| compound | system | theory | remark | result |
|---|---|---|---|---|
| amorphous SiO$_2$ surface with 4.1 fluorine atoms per square nanometer | etch step (*O)3SiF + CF4(g) → (*O)2SiF2 + *OCF3 (CF4 breaking the Si-O back bond), at the Si atom initially bonded to one F (1.56 Å) and three O (1.61, 1.62, 1.64 Å), 1.64 Å bond cleaved, 1.45 nm² surface cell | transition-state theory on HSE06-D3(BJ)//r²SCAN+rVV10 with a ωB97M-V cluster correction | r2SCAN+rVV10 missed its lab check on barriers; one patch of a glass that a learned potential made; one site of one small amorphous model; the surface is metastable, as it has a lower form | log10(r/s⁻¹) for barrier crossing per vacant site from the gas at 1 Torr and 25 °C -55.0; log10(r/s⁻¹) for barrier crossing per vacant site from the gas at 1 Torr and 250 °C -30.5; log10(r/s⁻¹) for barrier crossing per vacant site from the gas at 1 Torr and 600 °C -17.2; base-10 logarithm of the first-order rate constant in s⁻¹ for reaction of the adsorbed reactant at 25 °C -48.3; base-10 logarithm of the first-order rate constant in s⁻¹ for reaction of the adsorbed reactant at 250 °C -22.5; base-10 logarithm of the first-order rate constant in s⁻¹ for reaction of the adsorbed reactant at 600 °C -8.8 |
| Ge(111) surface with each topmost Ge atom bonded to one H atom | etch step (*Ge)SiHCl2 + HCl(g) → *GeH + SiHCl3(g) (HCl breaking the last Si-Ge back bond), 1.25 nm² surface cell | transition-state theory on RPBE//r²SCAN+rVV10 | r2SCAN+rVV10 missed its lab check on barriers | log10(r/s⁻¹) for barrier crossing per vacant site from the gas at 1 Torr and 25 °C -25.7; log10(r/s⁻¹) for barrier crossing per vacant site from the gas at 1 Torr and 250 °C -13.5; log10(r/s⁻¹) for barrier crossing per vacant site from the gas at 1 Torr and 600 °C -6.9 |